DFT results

amorphous phase of InGaZnO4 (3 K/ps quench), O atom (of a hydroxyl; neighbours Zn at 1.97 Å (which has 4 O), Zn at 1.99 Å (5 O); H at 0.972 Å; 0.97 Å from the defect) at interstitial H (charge +1; as a hydroxyl; nearest metals Zn at 2.4 Å, Zn at 2.5 Å, In at 2.7 Å, Ga at 2.7 Å and Zn at 2.8 Å) by LAK ΔSCF on r2SCAN geometries (remark: a learned potential made the glass; includes a lasting rearrangement of the glass; without the cell's charged background, about 0.2 eV higher per unit of positive charge) -> O 1s binding energy relative to the average for oxygen in the defect-free film 1.48 eV
clean (100) facet of the cubic polymorph of TaN (distorted structure), O atom (in OH; bonded to H, and to Ta of the surface) of reacted acetic acid (split into C2H3O (on Ta) and OH (on Ta)), at a coverage of 0.65/nm² by PBEsol ΔSCF on r2SCAN+rVV10 geometries (remark: not checked against measurements; the thin slab distorts; the surface is metastable, as it has a lower form; the slab is probably too thin, so it may be 0.4 eV off; other products may be lower) -> O 1s CLS with the bare substrate's work function added, vs. gaseous AcOH (O site bonded to H and C) -5.29 eV
model 4 of the SiO2/Si(001) interface, O atom (bonded to 1 H at 0.96 Å and 1 Si at 1.60 Å with an angle of 121°; 7.5 Å into the amorphous SiO2 from the interface) in a stack by r2SCAN ΔSCF on HSE06 geometries (remark: atoms' shifts narrowly missed their lab check; one small model of the interface) -> O 1s binding energy shift relative to the average inside the amorphous SiO2 0.03 eV
adsorbate-free Ru(0001), O atom (bonded to H and C, and to Ru of the surface) of intact adsorbed BuOH, at a coverage of 0.99/nm² by r2SCAN ΔSCF on r2SCAN+rVV10 geometries (remark: not checked against measurements) -> core-level O 1s binding-energy shift (relative to O bonded to H and C in gaseous BuOH, after adding the adsorbate-free surface's work function) -0.63 eV, initial-state part of the O 1s shift (relative to O bonded to H and C in gaseous BuOH, after adding the adsorbate-free surface's work function) 2.62 eV, final-state (screening) part of the O 1s shift (relative to O bonded to H and C in gaseous BuOH, after adding the adsorbate-free surface's work function) -3.25 eV
amorphous InGaZnO_x (In/Ga/Zn molar ratio 2/1/2), O atom (of a hydroxyl; neighbours Zn at 1.92 Å (which has 4 O), In at 2.18 Å (5 O); H at 0.990 Å; 0.99 Å from the defect) at interstitial H (charge +1; as a hydroxyl; nearest metals Zn at 2.4 Å, In at 2.5 Å, Ga at 2.5 Å, Ga at 2.5 Å and Zn at 2.6 Å) by HSE06 ΔSCF on r2SCAN geometries (remark: a learned potential made the glass; without the cell's charged background, about 0.2 eV higher per unit of positive charge) -> O 1s binding energy relative to the average for oxygen in the defect-free film 1.59 eV
BN [F-43m], C on B's site next to O on N's site, charge 0, atom: O with 3 B at 1.51 Å, part of the defect by HSE06 ΔSCF on r2SCAN geometries (remark: such values missed their lab check) -> O 1s core-level shift with respect to O_N in the +1 charge state -2.19 eV
amorphous InGaZnO_x (In/Ga/Zn molar ratio 1/2/1), random atom, pristine by LAK ΔSCF on r2SCAN geometries (remark: not checked against measurements; a learned potential made the glass) -> Eb(O 1s, highest of 32 sites) − Eb(O 1s, defect-free film mean) 0.93 eV, 1σ scatter in ΔEB(O 1s) over 32 sites 0.44 eV, mean O 1s binding-energy shift of the 3 sites coordinated by 2 Ga and 1 Zn, referenced to the mean for O in the defect-free film 0.04 eV, mean O 1s binding-energy shift of the 4 sites coordinated by 2 In and 1 Ga, referenced to the mean for O in the defect-free film -0.30 eV, mean O 1s core-level binding-energy shift over the 4 sites bonded to 2 In, 1 Ga and 1 Zn (relative to the O mean in the defect-free film) -0.03 eV, mean O 1s binding-energy shift of the 5 sites coordinated by 1 In and 2 Ga, referenced to the mean for O in the defect-free film 0.30 eV
amorphous HfO2 sandwiched between Ti3AlC(001) electrodes, O atom (bonded to 3 Hf at 2.13 to 2.25 Å and 1 Ti at 2.31 Å; 2.4 Å into the amorphous HfO2 from the electrode's outer plane) in a stack by LAK ΔSCF on r2SCAN geometries (remark: atoms' shifts narrowly missed their lab check; one small model of the interface; the stack's own moments are left out; the shift's zero is unsure by a few tenths of an eV) -> O 1s core-level shift with respect to the mean binding energy in a-HfO2 3–5.5 Å from the metal -0.11 eV
hexagonal La2O3, Si dopant on a La site neighboring a La vacancy, charge -2, atom: O with 3 La at 2.28 to 2.31 Å, 2.5 Å from the defect by HSE06 ΔSCF on r2SCAN geometries (remark: such values missed their lab check) -> O 1s BE shift referenced to the same crystallographic site in the pristine host -0.65 eV, O 1s core-level shift with respect to the site-averaged pristine bulk value -0.51 eV
HfO2/SiO2 on Si(001) (model 2), mean line of the regular O atoms inside the amorphous SiO2 on the channel's lower face in a stack by HSE06 ΔSCF (remark: one small model of the interface; includes this model's interface dipole) -> O 1s core-level shift relative to the mean binding energy inside the amorphous SiO2 on the channel's top face -0.40 eV
amorphous SiO2 with 4.1 Si-CH3 per nm², O atom (in C11H20O2; bonded to H and C; donating an H bond to O) of reacted 2,2,6,6-tetramethyl-3,5-heptanedione (enol) (turned into C12H23O2 (with CH3 from the slab, on Si)), coverage 0.34 per nm² by r2SCAN ΔSCF on r2SCAN+rVV10 geometries (remark: not checked against measurements; one small patch, and a learned potential made the glass; other products may be lower) -> core-level O 1s binding-energy shift (relative to O bonded to H and C in gaseous Hthd) -0.99 eV, initial-state part of the O 1s shift (relative to O bonded to H and C in gaseous Hthd) -0.45 eV, final-state (screening) part of the O 1s shift (relative to O bonded to H and C in gaseous Hthd) -0.54 eV
In-Zn-O in the amorphous phase (In:Zn at. ratio 1:2), O atom (of those within 4 Å) whose 1s level changes most at an O vacancy (charge 0) by LAK ΔSCF on r2SCAN geometries (remark: not checked against measurements; a learned potential made the glass; some sites may ionize in a larger cell; some sites aren't minima in HSE06; some sites include a lasting rearrangement of the glass) -> ΔEB(O 1s) relative to the O average in the defect-free film (mean of 8 sites) -0.14 eV, O 1s chemical shift with respect to the average O 1s binding energy in the defect-free film, lowest of 8 sites -0.68 eV, Eb(O 1s, highest of 8 sites) − Eb(O 1s, defect-free film mean) 0.60 eV, 1σ scatter in ΔEB(O 1s) over 8 sites 0.39 eV
amorphous InGaZnO_x (In/Ga/Zn molar ratio 1/1/2), O atom (neighbours Ga at 1.95 Å (which has 4 O), Zn at 2.05 Å (4 O), Ga at 2.14 Å (3 O), Ga at 2.19 Å (5 O); 2.92 Å from the defect) at an O vacancy (charge 0; the missing O was bonded to 2 Ga and 1 Zn; nearest metals Ga at 1.5 Å, Ga at 1.8 Å, Ga at 3.2 Å, Zn at 3.3 Å and Zn at 3.4 Å) by HSE06 ΔSCF on r2SCAN geometries (remark: not checked against measurements; a learned potential made the glass; includes a lasting rearrangement of the glass) -> O 1s binding energy relative to the average for oxygen in the defect-free film 0.77 eV
clean NiSi(010) surface (indexed in Pnma with b as the shortest axis), O atom (bonded to 2 O) of intact adsorbed O3, at a coverage of 0.89/nm² by PBEsol ΔSCF on r2SCAN+rVV10 geometries (remark: not checked against measurements; the thin slab distorts; the surface is metastable, as it has a lower form; at best metastable, as a reacted form is lower) -> core-level O 1s binding-energy shift (relative to O bonded to 2 O in gaseous O3, after adding the adsorbate-free surface's work function) -9.78 eV
Ir(111) with a quarter monolayer of O adsorbed at fcc hollows in a (2×2) pattern, O atom (in C5MoO5; bonded to C; O-C 1.13 Å) of reacted Mo(CO)6 (split into C5MoO5 (on Ir and O) and CO (on Ir)), at a coverage of 0.98/nm² by PBEsol ΔSCF on r2SCAN+rVV10 geometries (remark: not checked against measurements; other products may be lower; a charge-transfer final state, so the main line may lie higher) -> core-level shift (CLS) of O 1s, after addition of the surface's pre-adsorption work function, with respect to O bound to C in the free hexacarbonylmolybdenum(0) molecule -1.36 eV
amorphous In2O3, O atom (neighbours In at 2.11 Å (which has 5 O), In at 2.22 Å (6 O), In at 2.23 Å (6 O), In at 2.26 Å (6 O)), defect-free, quenched sample 1 by LAK ΔSCF on r2SCAN geometries (remark: not checked against measurements; a learned potential made the glass) -> O 1s binding energy relative to the average for oxygen in the defect-free film -0.07 eV
amorphous In-Ga-Zn oxide (In:Ga:Zn = 2:1:1), O atom (of a hydroxyl; neighbours Zn at 2.06 Å (which has 4 O), In at 2.23 Å (5 O), In at 2.42 Å (6 O); H at 0.978 Å; 0.98 Å from the defect) at interstitial H (charge +1; as a hydroxyl; nearest metals Zn at 2.5 Å, In at 2.7 Å, In at 2.8 Å, In at 3.2 Å and In at 3.2 Å) by LAK ΔSCF on r2SCAN geometries (remark: a learned potential made the glass; without the cell's charged background, about 0.2 eV higher per unit of positive charge) -> O 1s binding energy relative to the average for oxygen in the defect-free film 1.71 eV
amorphous InGaZnO_x (In/Ga/Zn molar ratio 1/1/4), O atom (of a hydroxyl; neighbours Zn at 2.04 Å (which has 5 O), Zn at 2.05 Å (4 O), In at 2.14 Å (5 O); H at 0.991 Å; 0.99 Å from the defect) at interstitial H (charge +1; as a hydroxyl; nearest metals In at 2.5 Å, Zn at 2.5 Å, Zn at 2.5 Å, Zn at 2.7 Å and In at 2.8 Å) by HSE06 ΔSCF on r2SCAN geometries (remark: a learned potential made the glass; includes a lasting rearrangement of the glass; without the cell's charged background, about 0.2 eV higher per unit of positive charge) -> O 1s binding energy relative to the average for oxygen in the defect-free film 1.30 eV
O-enriched TiN(001)/monoclinic ZrO2(010)/TiN(001) heterostructure (O excess of 5.5 nm⁻²), O atom (bonded to 1 Ti at 1.77 Å and 1 Zr at 1.99 Å with an angle of 143°; 3.9 Å from the defect's centre; 1.8 Å into the monoclinic ZrO2(010) from the electrode's outer plane) at Al on Zr's site (3.4 Å into the monoclinic ZrO2(010) from the electrode's outer plane) in a stack by LAK ΔSCF on r2SCAN geometries (remark: atoms' shifts narrowly missed their lab check; one small model of the interface; includes a wider rearrangement of the stack; atoms move off their sites; the shift's zero is unsure by a few tenths of an eV) -> O 1s binding energy minus its mean over atoms 3 to 5.5 Å from the metal in monoclinic ZrO2(010) without the defect -0.85 eV
amorphous InGaZnO_x (In/Ga/Zn molar ratio 5/1/3), O atom (of a hydroxyl; neighbours Ga at 1.89 Å (which has 4 O), In at 2.16 Å (6 O); H at 1.010 Å; 1.01 Å from the defect) at interstitial H (charge -1; as a hydroxyl; nearest metals Ga at 2.4 Å, Ga at 2.5 Å, In at 2.6 Å, Zn at 3.0 Å and In at 3.1 Å) by LAK ΔSCF on r2SCAN geometries (remark: a learned potential made the glass; it may ionize in a larger cell; metals trap two of the electrons, and in HSE06 such forms are almost never as stable as charge +1; includes a lasting rearrangement of the glass; without the cell's charged background, about 0.2 eV higher per unit of positive charge) -> O 1s binding energy relative to the average for oxygen in the defect-free film 1.75 eV
clean (001)-oriented C54 TiSi2 surface, O atom (bonded to C, and to Ti of the surface) of intact adsorbed acetylacetone (enol), at a coverage of 0.64/nm² by PBEsol ΔSCF on r2SCAN+rVV10 geometries (remark: not checked against measurements; the thin slab distorts; the surface is metastable, as it has a lower form) -> core-level O 1s binding-energy shift (relative to O bonded to C in gaseous Hacac, after adding the adsorbate-free surface's work function) -1.92 eV
(001)-oriented monoclinic ZrO2 on amorphous SiO2, O atom (bonded to 3 Zr at 2.05 to 2.10 Å; 5.9 Å into the monoclinic ZrO2 from the interface) in a stack by PBEsol ΔSCF on HSE06 geometries (remark: atoms' shifts narrowly missed their lab check; one small model of the interface) -> O 1s core-electron binding energy (CEBE) minus its mean inside the monoclinic ZrO2 -0.07 eV, initial-state part of the O 1s shift (relative to the mean line inside the monoclinic ZrO2) -0.08 eV, final-state (screening) part of the O 1s shift (relative to the mean line inside the monoclinic ZrO2) 0.01 eV
amorphous InGaZnO_x (In/Ga/Zn molar ratio 1/4/1), O atom (neighbours Zn at 1.84 Å (which has 4 O), Ga at 1.92 Å (5 O), Ga at 1.93 Å (5 O); 2.4 Å from the defect) at interstitial H (charge -1; as H on metal; nearest metals Ga at 1.6 Å, Ga at 2.5 Å, In at 2.7 Å, Ga at 2.9 Å and Ga at 3.4 Å) by r2SCAN ΔSCF (remark: not checked against measurements; a learned potential made the glass; usually not the lowest form at this charge; without the cell's charged background, about 0.2 eV higher per unit of positive charge) -> O 1s binding energy relative to the average for oxygen in the defect-free film -0.73 eV
amorphous InGaZnO_x (In/Ga/Zn molar ratio 4/1/1), O atom (of a hydroxyl; neighbours Ga at 1.85 Å (which has 4 O), In at 2.16 Å (4 O); H at 1.007 Å; 1.01 Å from the defect) at an O vacancy holding two H (charge +2; as one H on metal and a hydroxyl; the missing O was bonded to 2 In, 1 Ga and 1 Zn; nearest metals In at 1.6 Å, Ga at 2.4 Å, In at 2.5 Å, Zn at 2.8 Å and In at 3.7 Å) by HSE06 ΔSCF on r2SCAN geometries (remark: a learned potential made the glass; without the cell's charged background, about 0.2 eV higher per unit of positive charge) -> O 1s binding energy relative to the average for oxygen in the defect-free film 1.39 eV
amorphous SiO2 capped with amorphous HfO2, O atom (bonded to 3 Hf at 2.07 to 2.31 Å and 1 Ti at 2.67 Å; bonded to the added Ti; 1.6 Å into the amorphous HfO2 from the interface) at Ti on Hf's site (charge -4; spin moment 2 μB; at the interface) in a stack by r2SCAN ΔSCF on HSE06 geometries (remark: atoms' shifts narrowly missed their lab check; one small model of the interface; the mean of any spin-split line; includes a wider rearrangement of the stack; atoms move off their sites) -> O 1s core-level shift with respect to the mean binding energy in the interior of a-HfO2 without the defect -1.34 eV
amorphous Al2O3 on amorphous InGa3Zn2O8, O atom (bonded to 2 Al at 1.78 to 1.89 Å and 1 Ga at 1.90 Å; 1.4 Å into the amorphous Al2O3 from the interface) in a stack by HSE06 ΔSCF (remark: atoms' shifts narrowly missed their lab check; one small model of the interface; includes this model's interface dipole) -> O 1s binding energy shift relative to the average inside the amorphous InGa3Zn2O8 0.58 eV
amorphous SiO2 film with TiN(001) top and bottom electrodes and 1.7 × 10¹⁴ cm⁻² of extra oxygen, O atom (bonded to 2 Si at 1.62 to 1.71 Å with an angle of 96°; 2.6 Å from the defect's centre; 3.8 Å into the amorphous SiO2 from the electrode's outer plane) at interstitial O (2.0 Å into the amorphous SiO2 from the electrode's outer plane) in a stack by LAK ΔSCF on r2SCAN geometries (remark: atoms' shifts narrowly missed their lab check; one small model of the interface) -> EB(O 1s, with defect) − EB(O 1s, same atom without defect) -1.34 eV
hydroxylated monoclinic HfO2(-111), with 2.3 terminal OH and 2.3 bridging OH per nm², O atom (bonded to C) of intact adsorbed Mo(CO)6, coverage 0.76 per nm² by HSE06 ΔSCF on r2SCAN+rVV10 geometries (remark: not checked against measurements; a bond of the surface opens) -> core-level O 1s binding-energy shift (relative to O bonded to C in gaseous hexacarbonylmolybdenum) -1.77 eV
SiO2 on fully relaxed (001) Si0.5Ge0.5, O atom (bonded to 2 Si at 1.62 to 1.64 Å with an angle of 148°; 0.4 Å into the Si0.5Ge0.5 from the interface) in a stack by r2SCAN ΔSCF on HSE06 geometries (remark: atoms' shifts narrowly missed their lab check; one small model of the interface; the alloy is an ordered stand-in; includes this model's interface dipole) -> O 1s binding energy shift relative to the average inside the amorphous SiO2 -1.43 eV
In-Ga-O in the amorphous phase (In:Ga at. ratio 3:1), O atom (neighbours Ga at 1.81 Å (which has 4 O), In at 2.12 Å (5 O), In at 2.16 Å (5 O); 3.39 Å from the defect) at an O vacancy (charge 0; the missing O was bonded to 4 In; nearest metals In at 1.9 Å, In at 2.1 Å, In at 2.3 Å, In at 3.0 Å and Ga at 3.2 Å) by LAK ΔSCF on r2SCAN geometries (remark: not checked against measurements; a learned potential made the glass; it may ionize in a larger cell) -> O 1s binding energy relative to the average for oxygen in the defect-free film -0.31 eV
O-terminated TiN(111) (1 ML of O on the sites of the next N layer, with H on one third of the O atoms), O atom (bonded to 3 Ti of the surface) of reacted O3 (split into O (on Ti) and O2 (on Ti)), at a coverage of 1.08/nm² by RPBE ΔSCF on r2SCAN+rVV10 geometries (remark: not checked against measurements; an idealized termination; other products may be lower) -> O 1s binding energy shift relative to O bonded to O in gas-phase O3, after adding the work function of the adsorbate-free surface -7.73 eV
HfO2-covered Ge(001), O atom (bonded to 2 Ge at 1.83 to 1.84 Å and 1 Hf at 2.17 Å; 0.4 Å into the Ge from the interface) in a stack by r2SCAN ΔSCF on HSE06 geometries (remark: atoms' shifts narrowly missed their lab check; one small model of the interface; includes this model's interface dipole) -> O 1s binding energy shift relative to the average inside the amorphous HfO2 1.12 eV